Calculated properties

According to ωB97M-V/SMD//B3LYP-D4, the reaction in water in which peracetic acid oxidizes the Si–Si bond of Si(SiH<sub>3</sub>)<sub>2</sub>(OH)–SiH<sub>3</sub> (a molecular model of silicon) (with 3 extra water molecules treated explicitly, 1 mol L⁻¹ etchant, oxidation via a multistep mechanism) (remark: this method missed its lab check) has a Gibbs free energy barrier at 25 °C (largest rise from the reactants or any preceding minimum) of 87.3 kJ mol⁻¹, a per-bond log10 TST rate (rate in s⁻¹) for 1 M etchant at T = 25 °C of -2.5 and a log_10 of the second-order transition-state theory rate constant per bond in M⁻¹ s⁻¹ (25 °C, dilute limit) of -2.5.

According to DFT (r2SCAN), Pca2_1 Hf<sub>0.5</sub>Zr<sub>0.5</sub>O<sub>2</sub>:(Gd,Sc) with 6.25% Gd and 6.25% Sc on the cation sublattice and 3.12% charge-compensating V_O on the O sublattice (fully relaxed, single Hf<sub>14</sub>Zr<sub>14</sub>Gd<sub>2</sub>Sc<sub>2</sub>O<sub>62</sub> SQS) (remark: not checked against measurements; the polar phase is strongly distorted) has a mean high-frequency relative permittivity of 4.77.

According to DFT (r2SCAN), an O atom (bonded to 4 In; 3.51 Å from the defect) at an O vacancy (charge 0; the missing O was bonded to 3 In and 1 Ga; nearest metals In at 1.5 Å, In at 2.1 Å, In at 2.4 Å, Ga at 2.8 Å and In at 3.7 Å) in a-InGaZnO<sub>4</sub> cooled at a rate of 270 × 10¹² K/s (remark: such values missed their lab check; a learned potential made the glass) has an oxygen-17 quadrupolar coupling C_Q of -2.17 MHz and an electric field gradient asymmetry parameter of 0.48.

At the r2SCAN ΔSCF on r2SCAN+rVV10 geometries level, a C atom (bonded to 3 H and S) of intact adsorbed MeSO3H on adsorbate-free Mo (110) facet (0.89 nm⁻² coverage) (remark: not checked against measurements; at best metastable, as a reacted form is lower) shows an initial-state part of the C 1s shift (relative to C bonded to 3 H and S in gaseous MeSO3H, after adding the adsorbate-free surface's work function) of 1.66 eV.

According to HSE06 (relaxed in HSE06), an O vacancy in amorphous Ga-Zn oxide (Ga:Zn = 1:2) (156-atom sample no. 3, Fermi level at the conduction band minimum, against ½O2) (remark: a learned potential made the glass; not checked against measurements; corrected for the glass's own relaxation) has a formation energy of the most stable site plus percolation barrier for migration, charge +2 of 4.67 eV.

According to HSE06 on r2SCAN geometries, an O atom (neighbours Ga at 1.86 Å (which has 4 O), Ga at 1.88 Å (4 O), Ga at 2.20 Å (4 O); 2.91 Å from the defect) at an O vacancy holding one H (charge +1; as H on metal; the missing O was bonded to 1 In, 1 Ga and 1 Zn; nearest metals Zn at 1.7 Å, Ga at 2.0 Å, In at 2.6 Å, Ga at 3.1 Å and Ga at 3.2 Å) in non-crystalline In–Ga–Zn oxide with [In]:[Ga]:[Zn] = 1:3:2 (remark: such values missed their lab check; a learned potential made the glass) has an oxygen-17 quadrupolar coupling C_Q of 4.40 MHz and an electric field gradient asymmetry parameter of 0.58.

At the r2SCAN+rVV10 level, a Ge dangling bond (backed by three O) near the interface of GeO2 on Ge(001) (3.7 Å into the amorphous GeO2 from interface 2, total charge 0, reaction: Ge-H + H′2 → Ge-H′ + HH′) (remark: one path at one site in one model; not checked against measurements) shows a forward reaction barrier of 3.13 eV.

At the a collision-limit estimate on r2SCAN-D4//PBE0-D3(BJ) level, the gas-phase reaction AlMe2(OSiMe3) → AlMe2 + OSiMe3 (remark: not checked against measurements) shows an upper bound on log10(k∞/s⁻¹) at 200 °C of -41.0, an upper bound on log10(k∞/s⁻¹) at 300 °C of -30.5 and an upper bound on log10(k∞/s⁻¹) at 400 °C of -23.1.